Calculated properties

Q: What does DFT (r2SCAN) give for RuRhGa2 in Fm-3m?
A: The electron-phonon coupling constant λ is 0.163 and the electronic mean free path ℓ at 300 K is 26.90 nm.

Task: estimate the MACE-MPA-0 (machine-learned potential) result for YPt₂Cu₃ in Imm2, #44.
Answer: volume per atom 16.3 A^3/atom

Task: estimate the PET-OMat-S (machine-learned potential) result for FePdPt₂ in P4/mmm, #123 (-1.5% uniaxial strain parallel to [110]).
Answer: volume per atom 14.7 A^3/atom

Q: What does PET-OMAD-S (machine-learned potential) give for VGeP in I4mm, #107?
A: The volume per atom is 13.1 A^3/atom.

Task: estimate the GAM result for NaMnO2 in P2/c (remark: doubtful: it includes the strain energy of another functional's geometry).
Answer: ΔH_f -1.50 eV per atom

Q: What does hybrid DFT (HSE06) give for GaAl₂Sb₃ in I4̄m2, #119 (under 1.5 GPa)?
A: The calculated direct gap E_g,dir is 1.458 eV.

Task: estimate the DFT (r2SCAN) result for TaRuNiCu in Pmmm (-2.4% biaxial strain in the (001) plane).
Answer: volume per atom 12.8 A^3/atom

Q: What does EAM (force field) give for Mg3Al in Fmmm?
A: The volume per atom is 21.0 A^3/atom.